{"compound": "LaTaNbIr2", "space_group": "F222", "method": "optB88-vdW", "electronic density of states near the Fermi level (within about 0.4 eV) [states/eV per atom]": 0.665, "ΔH_mix relative to LaTa2Ir2 (I4/mmm) and LaNb2Ir2 (I4/mmm) [meV per atom]": 1.315}
{"compound": "ordered Hg0.6Zn0.4S", "space_group": "R3m", "method": "HSE06", "theoretical E_gap [eV]": 1.0}
{"compound": "CoB", "space_group": "Pnma", "system": "-3% (010) biaxial strain", "method": "HSEsol", "theoretical E_gap [eV]": 0.0, "lab value": "unstrained CoB (Pnma): band gap 0 eV (a metal, no gap)"}
{"compound": "Cs2PtSSe", "space_group": "Imm2", "method": "r2SCAN", "atomic volume [Å³/atom]": 31}
{"compound": "ordered Mg0.2Cd0.8Se0.2Te0.8", "space_group": "R3m", "method": "r2SCAN", "remark": "without LO-TO splitting", "maximum zone-center phonon frequency (no LO-TO splitting) [cm^-1]": 268}
{"compound": "Ga2AsBi", "space_group": "R3m", "system": "keeping the Ga2AsSb lattice", "method": "PBEsol+D3(BJ)", "electronic density of states near the Fermi level (within about 0.2 eV) [states/eV per atom]": 0.097}
{"compound": "Ca2SbF", "space_group": "Pmmn", "method": "PET-MAD-S 1.6 (machine-learned potential)", "formation enthalpy [eV atom⁻¹]": -2.3}
{"compound": "Ti2NSb", "space_group": "R3m", "method": "MACE-MPA-0 (machine-learned potential)", "remark": "without LO-TO splitting", "maximum zone-center phonon frequency (no LO-TO splitting) [cm^-1]": 488}
{"compound": "Ca3BrCl5", "space_group": "Amm2", "method": "r2SCAN", "theoretical E_gap [eV]": 5.3}
{"compound": "AlInWO6", "space_group": "P312", "system": "-1% (10-10) biaxial strain", "method": "PET-OMat-S (machine-learned potential)", "strain energy per atom [meV per atom]": 2.594, "direction-averaged in-plane stress σ_ip (positive for tension) [GPa]": -3.884}
{"compound": "In2Al4AsPSb4", "space_group": "Cm", "method": "LAK", "remark": "doubtful: it includes the strain energy of another functional's geometry", "ΔH_mix relative to InAl2PSb2 (P3m1) and InAl2AsSb2 (P3m1) [meV per atom]": -0.294}
{"compound": "TiTa2W3N6", "space_group": "P3m1", "method": "HSE06", "remark": "doubtful: it includes the strain energy of another functional's geometry", "formation enthalpy [eV atom⁻¹]": -0.7}
{"compound": "orthorhombic VIr", "system": "ε = +2.4% along [010], all other strain components zero", "method": "PET-OMat-S (machine-learned potential)", "remark": "without LO-TO splitting", "maximum zone-center phonon frequency (no LO-TO splitting) [cm^-1]": 286}
{"compound": "Ag2Ga2SSe3", "space_group": "C2", "system": "+0.8% biaxial strain in the (001) plane", "method": "r2SCAN", "theoretical lowest direct bandgap [eV]": 1.057}
{"compound": "ordered Cs0.5Rb1.5TlInTe2", "space_group": "Pm", "method": "HSE06", "formation enthalpy [eV atom⁻¹]": -0.7}
{"compound": "ordered Sn0.5Ge0.5S0.5Te0.5", "space_group": "Pm", "method": "PBEsol", "remark": "without LO-TO splitting", "maximum zone-center phonon frequency (no LO-TO splitting) [cm^-1]": 218}